Computed values

Ge1 O4 Zn2(11-20) (R-3, No. 148) by r²SCAN → surface energy 1.0 J/m2
Sr6CaBi2F10 (Cmmm), (311) surface by r²SCAN → surface energy 0.6 J/m2
La2Rh3PdGe4 (P-4m2), (001) surface by r²SCAN → surface energy 1.1 J/m2
Sc9Re12Ru8N6 (P312), (0001) surface by r²SCAN → surface energy 1.9 J/m2
O4 Se1 Si1(001) (P21/c, No. 14) by r2SCAN+rVV10 → surface energy 0.2 J/m2
B3 Ir1 Re6(30-31) (P63mc, No. 186) by r²SCAN → surface energy 3.3 J/m2
Li1 Mg2 P1 Sb1(100) (Cmcm, No. 63) by LDA → surface energy 0.6 J/m2
Lu1 O3 Y1(10-12) (P63/mmc, No. 194) by r²SCAN → surface energy 1.4 J/m2
Cs2 O3 S1 W1(10-11) (P-3, No. 147) by r²SCAN (remark: perhaps lowered by a distortion) → surface energy 0.1 J/m2
Al1 Re1 Si1(110) (P4/nmm, No. 129) by r²SCAN → surface energy 2.4 J/m2
Fe1 O4 Pr1(001) (Cmc21, No. 36) by r²SCAN (remark: may be polar) → surface energy 1.0 J/m2
Ca1 Se2 Zr1(10-14) (R-3m, No. 166) by r²SCAN → surface energy 0.5 J/m2
Al1 Ga1 Ge3 Os3(110) (P-4, No. 81) by r²SCAN (remark: may be polar) → surface energy 2.1 J/m2
Ca1 Cu1 Zn4(11-21) (P-6m2, No. 187) by PBEsol → surface energy 1.1 J/m2
Ag1 Cu2 P1 Se4(120) (Pmn21, No. 31) by r²SCAN → surface energy 0.2 J/m2
Mg4 N12 O1 P6(211) (I-43m, No. 217) by r²SCAN (remark: may be polar) → surface energy 2.2 J/m2
B1 Ta1 W2(113) (Cmcm, No. 63) by r²SCAN → surface energy 3.6 J/m2
Cu1 Hf1 Zr1(001) (P4/nmm, No. 129) by r²SCAN → surface energy 2.3 J/m2
Ga1 O8 Ta1 Zr2(111) (P-1, No. 2) by r²SCAN → surface energy 1.1 J/m2
F3 P1(110) (Pnma, No. 62) by r2SCAN+rVV10 → surface energy 0.1 J/m2
Cd1 In5 O8(211) (F-43m, No. 216) by r2SCAN+rVV10 → surface energy 1.2 J/m2
Fe1 Gd1 Ni4(21-30) (P6/mmm, No. 191) by r²SCAN → surface energy 2.0 J/m2
Cd2 Hg1(10-10) (P63/mmc, No. 194) by r2SCAN+rVV10 → surface energy 0.6 J/m2
B4 Co7 Zn1(101) (Cmmm, No. 65) by r²SCAN → surface energy 2.6 J/m2